DFT results

When an ordered monolayer of the carboxylic acid C12H22O2 (R-COOH → RCOO* + ½ H2, R = undec-10-enyl) on unmodified platinum (111) is calculated with optB88-vdW on rev-vdW-DF2 geometries (remark: not checked against measurements; a small difference, which magnifies errors), the reaction energy per added molecule (on going from 3.75 to 4.28 per nm², negative if favourable) is -1.9 eV and the reaction energy per added molecule (on going from 4.28 to 5.00 per nm², negative if favourable) is -1.4 eV. When an ordered monolayer of the amine C10H6F17N (R-NH2 → RNH2*, R = 1H,1H,2H,2H-perfluorodecyl) on unmodified tantalum (110) is calculated with optB88-vdW on rev-vdW-DF2 geometries (remark: not checked against measurements; a small difference, which magnifies errors), the reaction energy per added molecule (on going from 2.61 to 3.26 per nm², negative if favourable) is -1.8 eV and the reaction energy per added molecule (on going from 3.26 to 3.72 per nm², negative if favourable) is -2.7 eV. When an ordered monolayer of the phosphonic acid C11H23O3P (R-PO(OH)2 → RPO3H* + ½ H2, R = undec-10-enyl) on clean (110) facet of NiAl is calculated with BEEF-vdW on rev-vdW-DF2 geometries (remark: not checked against measurements; a small difference, which magnifies errors), the reaction energy per added molecule (on going from 3.46 to 4.33 per nm², negative if favourable) is -3.2 eV. We ran BEEF-vdW on rev-vdW-DF2 geometries on an ordered monolayer of the phosphonic acid C11H25O3P (R-PO(OH)2 → RPO3H* + H*, R = undecyl, H* on a surface anion) on clean rutile TiO2 (110) surface (remark: not checked against measurements; sensitive to the slab's thickness; a small difference, which magnifies errors; at one density or more, protons moved, so the layer isn't quite the equation's product) and found that its reaction energy per added molecule (on going from 2.61 to 3.49 per nm², negative if favourable) is -1.8 eV.